## hafnon (hafnium(IV) silicate), vacancy-nitrogen pair (V_O–N_O)
DFT (r2SCAN) results
remark: the host may rearrange around N_O–v_O(+7); N_O–v_O(+7) may not be converged; the host may rearrange around N_O–v_O(+6); N_O–v_O(+6) may not be converged
transition level above valence band (+7/+6): -0.55 eV

## tetragonal BaTiO3 [P4mm], Zr on Ti's site, in the growth that favours it most
r2SCAN with HSE06 band edges results
remark: By its imaginary polar vibration the perfect crystal would distort at 0 K, and these numbers are for the undistorted form
formation energy with Fermi level at valence band top (charge 0): 0.07 eV